Simulation summary

compound & system & theory & result \\
\hline
the product complex of the gas-phase protolysis HfF4 + HBr → HfBrF3 + HF & singlet & ωB97X-D3(BJ) & Hf-F distance (bond that the reaction breaks) 2.42 Å; Hf-F Mayer bond order (bond that the reaction breaks) 0.22; H-Br distance (bond that the reaction breaks) 2.41 Å; H-Br Mayer bond order (bond that the reaction breaks) 0.07; Hf-Br distance (bond that the reaction forms) 2.55 Å; Hf-Br Mayer bond order (bond that the reaction forms) 0.88 \\
homogeneous gas reaction in which HfF4 and SiCl(CH3)3 swap ligands to yield HfClF3 and SiF(CH3)3 & - & ωB97X-D3(BJ) & Hf-F distance (reacting bond in the first reactant) 1.90 Å; Hf-F Mayer bond order (reacting bond in the first reactant) 0.98; Hirshfeld charge on the Hf in the first reactant 1.07 e; Si-Cl distance (reacting bond in the second reactant) 2.08 Å; Si-Cl Mayer bond order (reacting bond in the second reactant) 1.09; Hirshfeld charge on the Si in the second reactant 0.39 e \\